- orthorhombic NbPt2 (Immm, No. 71): r²SCAN+SOC (remark: doubtful: it includes the strain energy of another functional's geometry) heat of formation -0.74 eV per atom
- orthorhombic In4GaP3As2 (Imm2, No. 44): PBEsol heat of formation -0.22 eV per atom